Computed values

Zr5Fe4Cu (space group P4/mmm, #123) by r2SCAN → electrons per atom (filled shells, Zr 4d) 3.2, band centre from the Fermi level (filled shells, Zr 4d) -2.08 eV, electrons per atom (filled shells, Fe 3d) 6.9, band centre from the Fermi level (filled shells, Fe 3d) -1.80 eV, electrons per atom (filled shells, Cu 3d) 9.6, band centre from the Fermi level (filled shells, Cu 3d) -3.40 eV
Ba3Au2In (space group P4/mmm) by r2SCAN → electrons per atom (filled shells, In 5p) 2.7, band centre from the Fermi level (filled shells, In 5p) -0.92 eV
Y6Sb2AsSe3 (space group C2/m, #12) by r²SCAN+rVV10 → electrons per atom (filled shells, Y 4d) 2.1, electrons per atom (filled shells, Sb 5s) 1.5, band centre from the Fermi level (filled shells, Sb 5s) -9.97 eV, electrons per atom (filled shells, Sb 5p) 3.9, band centre from the Fermi level (filled shells, Sb 5p) -2.98 eV, electrons per atom (filled shells, As 4s) 1.5
TlPdGaF6 (space group P312, #149) by r2SCAN → electrons per atom (filled shells, Tl 6s) 1.9, band centre from the valence band top (filled shells, Tl 6s) -1.84 eV, electrons per atom (filled shells, Tl 6p) 0.3, band centre from the valence band top (filled shells, Tl 6p) -3.64 eV, electrons per atom (filled shells, Pd 4d) 8.3, band centre from the valence band top (filled shells, Pd 4d) -1.47 eV
SrCoGa3 (space group P63/mmc) by r2SCAN → electrons per atom (filled shells, Co 3d) 8.0, band centre from the Fermi level (filled shells, Co 3d) -2.08 eV, electrons per atom (filled shells, Ga 4s) 1.3, band centre from the Fermi level (filled shells, Ga 4s) -6.35 eV, electrons per atom (filled shells, Ga 4p) 2.2, band centre from the Fermi level (filled shells, Ga 4p) -2.88 eV
(N2H6)(AsF3)F2 (space group Ama2, #40) by r²SCAN+rVV10 → electrons per atom (filled shells, H 1s) 0.4, band centre from the valence band top (filled shells, H 1s) -6.16 eV, electrons per atom (filled shells, F 2p) 5.6, band centre from the valence band top (filled shells, F 2p) -2.47 eV
Ta2Cr3Si (space group R-3m, #166) by r2SCAN → electrons per atom (filled shells, Ta 5d) 4.0, band centre from the Fermi level (filled shells, Ta 5d) -2.35 eV, electrons per atom (filled shells, Cr 3d) 5.2, band centre from the Fermi level (filled shells, Cr 3d) -2.13 eV, electrons per atom (filled shells, Si 3p) 2.9, band centre from the Fermi level (filled shells, Si 3p) -4.32 eV
Zr2TiNi2 (space group Immm, #71) by r2SCAN → electrons per atom (filled shells, Zr 4d) 3.1, band centre from the Fermi level (filled shells, Zr 4d) -1.81 eV, electrons per atom (filled shells, Ti 3d) 3.0, band centre from the Fermi level (filled shells, Ti 3d) -1.75 eV, electrons per atom (filled shells, Ni 3d) 8.8, band centre from the Fermi level (filled shells, Ni 3d) -2.65 eV
Ta4Mo (space group I4/m, #87) by r2SCAN → electrons per atom (filled shells, Ta 5d) 4.0, band centre from the Fermi level (filled shells, Ta 5d) -1.92 eV, electrons per atom (filled shells, Mo 4d) 5.4, band centre from the Fermi level (filled shells, Mo 4d) -2.03 eV
Ba4Mg3Au2 (space group C2/m, #12) by r2SCAN → electrons per atom (filled shells, Ba 5p) 6.0, band centre from the Fermi level (filled shells, Ba 5p) -14.42 eV, electrons per atom (filled shells, Au 5d) 9.8, band centre from the Fermi level (filled shells, Au 5d) -4.71 eV
HfZrW4 (space group F-43m, #216) by r2SCAN → electrons per atom (filled shells, Hf 5d) 2.9, band centre from the Fermi level (filled shells, Hf 5d) -1.77 eV, electrons per atom (filled shells, Zr 4d) 3.0, band centre from the Fermi level (filled shells, Zr 4d) -1.74 eV, electrons per atom (filled shells, W 5d) 5.0, band centre from the Fermi level (filled shells, W 5d) -2.36 eV
LiNpNSe (space group R-3m, #166) by r2SCAN → electrons per atom (filled shells, Se 4p) 4.9, band centre from the valence band top (filled shells, Se 4p) -2.59 eV
NaV5S8 (space group Cm, #8) by r2SCAN → electrons per atom (filled shells, V 3d) 3.7, band centre from the valence band top (filled shells, V 3d) -2.15 eV, electrons per atom (filled shells, S 3p) 4.7, band centre from the valence band top (filled shells, S 3p) -3.57 eV
Tl3InS3 (space group P21/m) by r²SCAN+rVV10 → electrons per atom (filled shells, Tl 6s) 1.8, band centre from the valence band top (filled shells, Tl 6s) -4.43 eV, electrons per atom (filled shells, Tl 6p) 1.1, electrons per atom (filled shells, In 5s) 0.9, band centre from the valence band top (filled shells, In 5s) -5.92 eV, electrons per atom (filled shells, In 5p) 1.5
BaCaReN3 (space group P63/mmc) by r2SCAN → electrons per atom (filled shells, Ba 5p) 6.0, band centre from the valence band top (filled shells, Ba 5p) -12.10 eV, electrons per atom (filled shells, Re 5d) 4.7, band centre from the valence band top (filled shells, Re 5d) -3.02 eV, electrons per atom (filled shells, N 2p) 4.3, band centre from the valence band top (filled shells, N 2p) -2.21 eV
Cs2ZnTe2 (space group Ibam, #72) by r²SCAN+rVV10 → electrons per atom (filled shells, Cs 5p) 6.0, band centre from the valence band top (filled shells, Cs 5p) -8.45 eV, electrons per atom (filled shells, Zn 3d) 10, band centre from the valence band top (filled shells, Zn 3d) -6.29 eV, electrons per atom (filled shells, Te 5s) 1.9, band centre from the valence band top (filled shells, Te 5s) -9.92 eV